Computed values

When an O atom (bonded to 4 Zn at 1.97 to 1.98 Å; 5.6 Å into the ZnO from the interface) in a stack of amorphous Al2O3 on ZnO(11-20) is calculated with r2SCAN ΔSCF on HSE06 geometries (remark: atoms' shifts narrowly missed their lab check; one small model of the interface), the core-level shift (CLS) of O 1s from its mean binding energy at interior sites of the ZnO is -0.01 eV.
When an O atom (neighbours Ga at 1.82 Å (which has 4 O), Ga at 1.90 Å (5 O), Ga at 1.97 Å (5 O)) in Ga$_{2}$O$_{3}$ (amorphous) (undefected host, quenched structure no. 3) is calculated with r2SCAN ΔSCF (remark: not checked against measurements; a learned potential made the glass), the O 1s core-level shift (CLS) from the mean O binding energy in the pristine film is -0.26 eV.
When an O atom (bonded to H and C, and to Si of the surface) of intact adsorbed CF3COOH on CoSi$_{2}$(111) without adsorbates, its outer trilayer consisting of one Co plane between two Si planes (surface coverage 0.91 nm⁻²) is calculated with r2SCAN ΔSCF on r2SCAN+rVV10 geometries (remark: not checked against measurements; at best metastable, as a reacted form is lower), the oxygen 1s binding energy plus the work function of the adsorbate-free surface, relative to the 1s binding energy of oxygen bonded to hydrogen and carbon in CF$_{3}$COOH vapor is -2.41 eV, the initial-state part of the O 1s shift (relative to O bonded to H and C in gaseous CF3COOH, after adding the adsorbate-free surface's work function) is 1.09 eV and the final-state (screening) part of the O 1s shift (relative to O bonded to H and C in gaseous CF3COOH, after adding the adsorbate-free surface's work function) is -3.50 eV.
When In-site Hf adjacent to the F interstitial in InGaZnO$_{4}$ (P2/m) (Ga and Zn ordered in rows, charge 0, on the In site with 6 O at 2.17 to 2.23 Å, atom: O with 1 Zn at 2.03 Å, 2 In at 2.05 to 2.21 Å, 1 Hf at 2.12 Å and 1 F at 2.27 Å, 2.1 Å from the defect) is calculated with HSE06 ΔSCF on r2SCAN geometries (remark: such values missed their lab check), the ΔE$_{B}$(O 1s) relative to the same site in the perfect lattice is -0.31 eV and the ΔE$_{B}$(O 1s) relative to the perfect-crystal O site average is -0.55 eV.
We ran PBEsol ΔSCF on HSE06+D3(BJ) geometries on an O atom (bonded to 1 Si at 1.54 Å; 0.0 Å from the defect's centre; 0.7 Å into the amorphous SiO2 from the interface) at an O dangling bond (backed by one Si) (charge -1; 0.7 Å into the amorphous SiO2 from the interface) in a stack of amorphous SiO2 on monolayer MoS2 (remark: atoms' shifts narrowly missed their lab check; one small model of the interface) and found that its O 1s core-electron binding energy shift (ΔCEBE), zeroed at the interior average of the amorphous SiO$_{2}$ film without the defect is -4.93 eV, its initial-state component of the O 1s binding-energy shift, referenced to the average peak position inside the pristine a-SiO$_{2}$ is -3.57 eV and its core-hole relaxation contribution to the O 1s chemical shift vs. the defect-free a-SiO$_{2}$ interior average is -1.36 eV.
When an O atom (of a hydroxyl; neighbours Ga at 1.96 Å (which has 5 O), Ga at 1.98 Å (5 O); H at 0.969 Å; 0.97 Å from the defect) at interstitial H (charge -1; as a hydroxyl; nearest metals Ga at 2.3 Å, Ga at 2.4 Å, Ga at 2.4 Å, Ga at 2.9 Å and Ga at 3.0 Å) in amorphous Ga-Zn oxide (Ga:Zn = 5:1) is calculated with r2SCAN ΔSCF (remark: a learned potential made the glass; metals trap two of the electrons, and in HSE06 such forms are almost never as stable as charge +1; without the cell's charged background, about 0.2 eV higher per unit of positive charge), the O 1s core-level shift (CLS) from the mean O binding energy in the pristine film is 0.40 eV.
We ran LAK ΔSCF on r2SCAN geometries on an O atom (neighbours Zn at 1.91 Å (which has 4 O), Zn at 1.95 Å (3 O), Zn at 1.98 Å (4 O), In at 2.15 Å (6 O); 2.37 Å from the defect) at an O vacancy holding one H (charge -1; as H on metal; the missing O was bonded to 2 In and 2 Zn; nearest metals Zn at 1.9 Å, Zn at 2.0 Å, In at 2.2 Å, In at 2.4 Å and Zn at 3.3 Å) in amorphous ternary oxide containing indium and zinc in a mole ratio of 1 to 2 (remark: not checked against measurements; a learned potential made the glass; it may ionize in a larger cell; metals trap two of the electrons, and in HSE06 such forms are almost never as stable as charge +1; without the cell's charged background, about 0.2 eV higher per unit of positive charge) and found that its O 1s core-level shift (CLS) from the mean O binding energy in the pristine film is 0.34 eV.
We ran HSE06 ΔSCF on an O atom (bonded to 1 H at 0.97 Å, 1 Si at 1.71 Å and 1 Hf at 2.21 Å; bonded to the added H; 0.9 Å into the amorphous SiO2 from the interface) at interstitial H (charge +1; 1.7 Å into the amorphous SiO2 from the interface) in a stack of bilayer of a-HfO$_{2}$ on top of a-SiO$_{2}$ (remark: atoms' shifts narrowly missed their lab check; one small model of the interface; includes this model's interface dipole) and found that its O 1s core-electron binding energy shift (ΔCEBE), zeroed at the interior average of the amorphous HfO$_{2}$ film without the defect is 3.52 eV.
When an O atom (bonded to C, and to 2 Ir of the surface) of intact adsorbed HCHO on clean Ir(111) surface (surface coverage 0.98 nm⁻²) is calculated with RPBE ΔSCF on r2SCAN+rVV10 geometries (remark: not checked against measurements; at best metastable, as a reacted form is lower), the O 1s CLS vs. C-bonded O in gas-phase HCHO (WF of the adsorbate-free surface added) is -3.47 eV.
We ran HSE06 ΔSCF on an O atom (bonded to 2 Zr at 2.05 to 2.18 Å and 1 Hf at 2.06 Å; 2.5 Å from the defect's centre; 2.9 Å into the orthorhombic Hf0.5Zr0.5O2 from the interface) at an O vacancy (charge -2; 1.8 Å into the orthorhombic Hf0.5Zr0.5O2 from the interface) in a stack of orthorhombic Hf$_{0.5}$Zr$_{0.5}$O$_{2}$(100) slab supported on non-crystalline SiO$_{2}$ (remark: atoms' shifts narrowly missed their lab check; one small model of the interface; the alloy is an ordered stand-in) and found that its core-level O 1s binding-energy shift (relative to the mean line inside the orthorhombic Hf0.5Zr0.5O2 without the defect) is -0.74 eV.
We ran HSE06 ΔSCF on an O atom (bonded to 3 Al at 1.76 to 1.95 Å; 2.7 Å into the amorphous Al2SiO5 from the interface at the Ga face (0001) of GaN) in a stack of Al$_{2}$SiO$_{5}$ on (0001)-oriented GaN (remark: atoms' shifts narrowly missed their lab check; one small model of the interface) and found that its O 1s core-electron binding energy shift (ΔCEBE), with the a-Al$_{2}$SiO$_{5}$ interior average set to zero is -1.13 eV.
When an O atom (bonded to 2 Si at 1.62 to 1.64 Å with an angle of 145°; 3.4 Å from the defect's centre; 1.4 Å into the amorphous SiO2 from the interface) at a Si dangling bond (backed by three Si, a model of the Pb1 centre) (charge 0; spin moment 1 μB; 1.1 Å into the Si from the interface) in a stack of structural model 2 of SiO$_{2}$ on (001)-oriented Si is calculated with HSE06 ΔSCF (remark: atoms' shifts narrowly missed their lab check; one small model of the interface; the mean of any spin-split line), the O 1s core-electron binding energy shift (ΔCEBE), zeroed at the interior average of the amorphous SiO$_{2}$ film without the defect is -0.35 eV.
We ran PBEsol ΔSCF on r2SCAN geometries on an O atom (bonded to 1 Ta at 2.03 Å and 2 Hf at 2.07 to 2.11 Å; 1.9 Å into the amorphous HfO2 from the electrode's outer plane) in a stack of amorphous HfO2 between TaN(001) electrodes (remark: atoms' shifts narrowly missed their lab check; one small model of the interface; the shift's zero is unsure by a few tenths of an eV) and found that its O 1s core-level shift with respect to the mean binding energy in a-HfO$_{2}$ 3–5.5 Å from the metal is -0.32 eV, its initial-state O 1s CLS relative to the average line 3 to 5.5 Å into the amorphous HfO$_{2}$ from the metal is -0.01 eV and its final-state screening component of the O 1s XPS shift relative to the mean line 3–5.5 Å into the amorphous HfO$_{2}$ from the metal is -0.31 eV.
When an O atom (bonded to 1 Ga at 1.75 Å, 1 Zn at 2.00 Å and 1 In at 2.08 Å; 3.0 Å from the defect's centre; 1.8 Å into the amorphous InGa3Zn2O8 from the interface) at an O vacancy with added F (charge +1; 0.8 Å into the amorphous InGa3Zn2O8 from the interface) in a stack of bilayer of a-HfO$_{2}$ on top of a-InGa$_{3}$Zn$_{2}$O$_{8}$ is calculated with HSE06 ΔSCF (remark: atoms' shifts narrowly missed their lab check; one small model of the interface; includes a wider rearrangement of the stack), the ΔBE (O 1s, same atom, with defect minus without) is 0.43 eV.
When an O atom (bonded to 3 W of the surface) of reacted MoOCl4 (split into Cl2Mo (on W), O (on W) and 2 × Cl (on W)) on clean W(110) surface (surface coverage 0.88 nm⁻²) is calculated with r2SCAN ΔSCF on r2SCAN+rVV10 geometries (remark: not checked against measurements; other products may be lower), the O 1s CLS vs. Mo-bonded O in gas-phase MoOCl$_{4}$ (WF of the adsorbate-free surface added) is -3.65 eV, the O 1s XPS shift due to initial-state effects, relative to Mo-bound O in MoOCl$_{4}$ vapor, after adding the work function of the surface without adsorbate is -1.24 eV and the electronic relaxation part of the work-function-corrected oxygen 1s XPS shift vs. O attached to Mo in MoOCl$_{4}$ vapour (Φ of the adsorbate-free surface added) is -2.41 eV.
We ran LAK ΔSCF on r2SCAN geometries on an O atom (of a hydroxyl; neighbours Ga at 1.99 Å (which has 5 O), Zn at 2.01 Å (4 O), Zn at 2.18 Å (5 O); H at 0.979 Å; 0.98 Å from the defect) at interstitial H (charge +1; as a hydroxyl; nearest metals Zn at 2.4 Å, Ga at 2.5 Å, Zn at 2.7 Å, Zn at 2.7 Å and Zn at 2.7 Å) in a-InGaZnO (In:Ga:Zn = 1:1:4) (remark: a learned potential made the glass; includes a lasting rearrangement of the glass; without the cell's charged background, about 0.2 eV higher per unit of positive charge) and found that its O 1s core-level shift (CLS) from the mean O binding energy in the pristine film is 1.63 eV.
When an O atom (bonded to 3 Al at 1.79 to 1.92 Å; 3.9 Å into the amorphous Al2O3 from the interface) in a stack of Al$_{2}$O$_{3}$/As-terminated GaAs(001) is calculated with HSE06 ΔSCF (remark: atoms' shifts narrowly missed their lab check; one small model of the interface), the O 1s core-electron binding energy shift (ΔCEBE), with the a-Al$_{2}$O$_{3}$ interior average set to zero is -0.58 eV.
When In-site Au in bixbyite In$_{2}$O$_{3}$ (charge 0, on the In site with 6 O at 2.13 to 2.23 Å, atom: O with 3 In at 2.05 to 2.11 Å and 1 Au at 2.63 Å, 2.6 Å from the defect) is calculated with r2SCAN ΔSCF (remark: such values missed their lab check), the O 1s XPS chemical shift relative to the defect-free host is -0.70 eV, the O 1s BE shift due to initial-state effects, relative to the perfect lattice is -0.76 eV and the ΔE$_{B}$(O 1s) due to final-state effects (vs. the pristine host) is 0.06 eV.
When an O atom (bonded to H and C; accepting an H bond from O, donating an H bond to O) of intact adsorbed tBuCOOH on amorphous SiO$_{2}$ after drying, with 1.4 free OH/nm² and exposed, strained Si centers (surface coverage 0.69 nm⁻²) is calculated with PBEsol ΔSCF on r2SCAN+rVV10 geometries (remark: not checked against measurements; one small patch, and a learned potential made the glass; the surface is metastable, as it has a lower form; at best metastable, as a reacted form is lower), the core-level O 1s binding-energy shift (relative to O bonded to H and C in gaseous tBuCOOH) is 0.07 eV.
We ran PBEsol ΔSCF on HSE06 geometries on an O atom (bonded to 3 Si at 1.80 to 1.86 Å; 1.8 Å from the defect's centre; 2.1 Å into the amorphous Si3N4 from the interface) at a Si dangling bond (backed by three N) (charge +1; 2.0 Å into the amorphous Si3N4 from the interface) in a stack of SiO$_{2}$/Si$_{3}$N$_{4}$ (model 2) (remark: atoms' shifts narrowly missed their lab check; one small model of the interface; a final state kept from drawing electrons into an empty level; includes this model's interface dipole) and found that its O 1s core-electron binding energy shift (ΔCEBE), zeroed at the interior average of the amorphous SiO$_{2}$ film without the defect is 1.29 eV, its initial-state component of the O 1s binding-energy shift, referenced to the average peak position inside the pristine a-SiO$_{2}$ is 2.34 eV and its core-hole relaxation contribution to the O 1s chemical shift vs. the defect-free a-SiO$_{2}$ interior average is -1.05 eV.
When an O atom (neighbours Zn at 2.05 Å (which has 4 O), In at 2.11 Å (4 O), Zn at 2.14 Å (5 O), Zn at 2.14 Å (5 O); 2.36 Å from the defect) at an O vacancy holding one H (charge -1; as H on metal; the missing O was bonded to 3 In and 1 Zn; nearest metals In at 1.7 Å, In at 2.3 Å, In at 2.5 Å, In at 2.5 Å and Zn at 3.5 Å) in amorphous ternary oxide containing indium and zinc in a mole ratio of 1 to 1 is calculated with LAK ΔSCF on r2SCAN geometries (remark: not checked against measurements; a learned potential made the glass; it may ionize in a larger cell; metals trap two of the electrons, and in HSE06 such forms are almost never as stable as charge +1; without the cell's charged background, about 0.2 eV higher per unit of positive charge), the O 1s core-level shift (CLS) from the mean O binding energy in the pristine film is -1.50 eV.
We ran HSE06 ΔSCF on r2SCAN geometries on an O atom (of a hydroxyl; neighbours Zn at 2.00 Å (which has 4 O), Zn at 2.04 Å (4 O), In at 2.39 Å (6 O); H at 0.967 Å; 0.97 Å from the defect) at an O vacancy holding two H (charge +2; as one H on metal and a hydroxyl; the missing O was bonded to 2 In and 2 Zn; nearest metals In at 2.0 Å, Zn at 2.5 Å, In at 2.8 Å, Zn at 3.1 Å and Zn at 3.5 Å) in amorphous In-Ga-Zn oxide (In:Ga:Zn = 1:1:2) (remark: a learned potential made the glass; without the cell's charged background, about 0.2 eV higher per unit of positive charge) and found that its O 1s core-level shift (CLS) from the mean O binding energy in the pristine film is 2.05 eV.
We ran HSE06 ΔSCF on r2SCAN geometries on an O atom (neighbours Zn at 1.99 Å (which has 4 O), In at 2.08 Å (5 O), In at 2.08 Å (5 O); 2.75 Å from the defect) at an O vacancy (charge 0; the missing O was bonded to 1 In and 2 Ga; nearest metals Ga at 1.6 Å, Ga at 1.6 Å, In at 2.1 Å, Zn at 3.2 Å and In at 3.2 Å) in a-InGaZnO (In:Ga:Zn = 2:1:1) (remark: not checked against measurements; a learned potential made the glass) and found that its O 1s core-level shift (CLS) from the mean O binding energy in the pristine film is -0.12 eV.
When an O atom (neighbours Ga at 1.84 Å (which has 5 O), Ga at 2.09 Å (6 O), In at 2.20 Å (5 O), Ga at 2.25 Å (4 O); 2.43 Å from the defect) at an O vacancy (charge 0; the missing O was bonded to 3 Ga; nearest metals Ga at 1.5 Å, Ga at 1.7 Å, Ga at 2.3 Å, Ga at 3.1 Å and Zn at 3.1 Å) in amorphous In-Ga-Zn oxide (In:Ga:Zn = 1:4:1) is calculated with LAK ΔSCF on r2SCAN geometries (remark: not checked against measurements; a learned potential made the glass), the O 1s core-level shift (CLS) from the mean O binding energy in the pristine film is -0.32 eV.